{"compound": "amorphous TiO2 with 4.1×10¹⁴ OH/cm²", "system": "bis(cyclopentadienyl)dihydridomolybdenum adsorbed, 1.46 nm² cell", "method": "transition-state theory on rev-vdW-DF2//r²SCAN+rVV10", "remark": "not checked against measurements; one patch of a glass that a learned potential made", "Arrhenius activation energy of molecular desorption at 250 °C [eV]": 1.09, "log10 of the molecular desorption rate constant in s⁻¹ at 150 °C": 4.3, "log10 of the molecular desorption rate constant in s⁻¹ at 250 °C": 6.8, "log10 of the molecular desorption rate constant in s⁻¹ at 350 °C": 8.5, "log10 of the molecular desorption rate constant in s⁻¹ at 450 °C": 9.6}